Computed values

L12 MnPt3 (space group Pm-3m), Ge substituting for Mn, 1 in 8 by MACE-MPA-0 (machine-learned potential) → substitution energy 0.60 eV
K2CuVS4 (space group Fddd, orthorhombic), As_S center, 1 in 16 by LDA (remark: doubtful: it includes the strain energy of another functional's geometry) → substitution energy 2.53 eV
Sc2Zr2BiAs (space group I4mm, tetragonal), P_Bi center, 1 in 5 by PET-OMat-S (machine-learned potential) → substitution energy -1.68 eV
4Hb-tantalum(IV) selenide (space group P6_3/mmc, hexagonal), Ni_Ta center (site 2 of 2), 1 in 12 by r²SCAN (remark: doubtful: it includes the strain energy of another functional's geometry) → substitution energy 2.65 eV
V3B2 (space group P4/mbm, tetragonal), Cd_V center (12-fold site), 1 in 18 by LDA (remark: doubtful: it includes the strain energy of another functional's geometry) → substitution energy 3.14 eV
Hf3Zr3CN3 (space group Cm, monoclinic), vanadium at the hafnium position (next to 3 N), 1 in 9 by MACE-MPA-0 (machine-learned potential) → substitution energy 1.19 eV
TiSn2S2Se4 (space group P-3m1, trigonal), Zr_Ti center, 1 in 4 by r2SCAN+D3(BJ)-ATM → substitution energy -0.94 eV
BaSbAs (space group P3m1), Al substituting for As, 1 in 9 by optB88-vdW (remark: doubtful: it includes the strain energy of another functional's geometry) → substitution energy 0.11 eV